DFT results

Calculations on Pd3RhSe8 (R-3m) with r2SCAN+rVV10 yield a wavelength (dip in reflectance) of 430 nm and a reflectance (dip in reflectance) of 46 %. With r2SCAN meta-GGA, we obtain for ScZn5 (P6/mmm) a wavelength (dip in reflectance) of 440 nm and a reflectance (dip in reflectance) of 49 %. Calculations on MgZrNiIr (#216) with r2SCAN meta-GGA yield a wavelength (dip in reflectance) of 580 nm and a reflectance (dip in reflectance) of 36 %. With r2SCAN meta-GGA, we obtain for Mg4Zn2In5 (#10) a wavelength (dip in reflectance) of 480 nm and a reflectance (dip in reflectance) of 81 %. With r2SCAN meta-GGA, we obtain for Ru2CrGe (#123) a wavelength (dip in reflectance) of 410 nm and a reflectance (dip in reflectance) of 51 %. With r2SCAN meta-GGA, we obtain for YMg2P2 (#164) a wavelength (dip in reflectance) of 680 nm and a reflectance (dip in reflectance) of 15 %. With r2SCAN meta-GGA, we obtain for Cu2Au3Al (#65) a wavelength (dip in reflectance) of 460 nm and a reflectance (dip in reflectance) of 50 %. With r2SCAN meta-GGA, we obtain for Ca4MgZnIn2 (#166) a wavelength (dip in reflectance) of 630 nm and a reflectance (dip in reflectance) of 49 %. Calculations on La6ZnAl5 (Cmmm) with r2SCAN meta-GGA yield a wavelength (dip in reflectance) of 600 nm and a reflectance (dip in reflectance) of 55 %. With r2SCAN meta-GGA, we obtain for Y3MgN (#167) a wavelength (dip in reflectance) of 570 nm and a reflectance (dip in reflectance) of 42 %. With r2SCAN meta-GGA, we obtain for ScFe6Sn6 (#191) a wavelength (dip in reflectance) of 500 nm and a reflectance (dip in reflectance) of 47 %. With r2SCAN meta-GGA, we obtain for full-Heusler Ni2MnGe a wavelength (dip in reflectance) of 700 nm and a reflectance (dip in reflectance) of 37 %. Calculations on DyZnIn (#194) with r2SCAN meta-GGA yield a wavelength (dip in reflectance) of 490 nm and a reflectance (dip in reflectance) of 41 %. Calculations on Sc4Ni2PtCu (#166) with r2SCAN meta-GGA yield a wavelength (dip in reflectance) of 420 nm and a reflectance (dip in reflectance) of 31 %. With r2SCAN meta-GGA, we obtain for AcPaNi2Si2 (P-3m1) a wavelength (dip in reflectance) of 430 nm and a reflectance (dip in reflectance) of 42 %. Calculations on Li8CdGa2 (R-3m) with r2SCAN meta-GGA yield a wavelength (dip in reflectance) of 440 nm and a reflectance (dip in reflectance) of 19 %. Calculations on LaCuGaAl (#160) with r2SCAN meta-GGA yield a wavelength (dip in reflectance) of 740 nm and a reflectance (dip in reflectance) of 44 %. With r2SCAN meta-GGA, we obtain for Mn6Ga2CN (Fm-3m) a wavelength (dip in reflectance) of 720 nm and a reflectance (dip in reflectance) of 49 %. Calculations on LiThPdGe2 (#119) with r2SCAN meta-GGA yield a wavelength (dip in reflectance) of 480 nm and a reflectance (dip in reflectance) of 46 %. Calculations on Sr2Au3Zn4Bi (#115) with r2SCAN meta-GGA yield a wavelength (dip in reflectance) of 580 nm and a reflectance (dip in reflectance) of 59 %. With r2SCAN meta-GGA, we obtain for Sc4Pt2Ag (#166) a wavelength (dip in reflectance) of 400 nm and a reflectance (dip in reflectance) of 30 %. Calculations on Hg2SnI2 (#65) with r2SCAN+rVV10 yield a wavelength (dip in reflectance) of 420 nm and a reflectance (dip in reflectance) of 36 %. With r2SCAN meta-GGA, we obtain for Sc5NbN6 (#12) a wavelength (dip in reflectance) of 600 nm and a reflectance (dip in reflectance) of 9 %. With r2SCAN meta-GGA, we obtain for BaPdGe (P213) a wavelength (dip in reflectance) of 430 nm and a reflectance (dip in reflectance) of 48 %. Calculations on Ca2IrGa12 (#123) with r2SCAN meta-GGA yield a wavelength (dip in reflectance) of 660 nm and a reflectance (dip in reflectance) of 55 %. Calculations on La3CoIn (Pm-3m) with r2SCAN meta-GGA yield a wavelength (dip in reflectance) of 400 nm and a reflectance (dip in reflectance) of 45 %. With r2SCAN meta-GGA, we obtain for VFe (#221) a wavelength (dip in reflectance) of 580 nm and a reflectance (dip in reflectance) of 45 %. Calculations on double perovskite Sr2CeIrO6 with r2SCAN meta-GGA yield a wavelength (dip in reflectance) of 540 nm and a reflectance (dip in reflectance) of 13 %. With r2SCAN+rVV10, we obtain for BaMgAs2 (#42) a wavelength (dip in reflectance) of 550 nm and a reflectance (dip in reflectance) of 27 %. With r2SCAN meta-GGA, we obtain for LaAuAs (P3m1) a wavelength (dip in reflectance) of 440 nm and a reflectance (dip in reflectance) of 39 %. Calculations on SrMgCuSn2 (#119) with r2SCAN meta-GGA yield a wavelength (dip in reflectance) of 410 nm and a reflectance (dip in reflectance) of 43 %. With r2SCAN meta-GGA, we obtain for Y2RuAu (#225) a wavelength (dip in reflectance) of 420 nm and a reflectance (dip in reflectance) of 42 %.